DFT results

- orthorhombic VW₃ [Cmmm, no. 65]: WC calculated band gap 0.00 eV
- rhombohedral Al₃GaS₆ [R3, no. 146], +2.25% strain along [0001], no Poisson relaxation: PBEsol calculated band gap 1.73 eV
- tetragonal Ga₂AlPAs₂ [I4̄m2, no. 119], under biaxial strain of -2.4% in the (100) plane: PBEsol+D3(BJ) calculated band gap 0.94 eV
- monoclinic InGaAl₂N₄ [Pm, no. 6], +2.4% biaxial strain in (010), no Poisson relaxation: HSE06@PBE calculated band gap 2.47 eV